DFT results

formula & symmetry & theory & result \\
\hline
AlBaHSi & No. 156 & LDA (VWN) & computed smallest direct gap 1.137 eV \\
GeNiPd & No. 129 & MS2 & density of states within about 0.2 eV of the Fermi level 0.173 states/eV per atom \\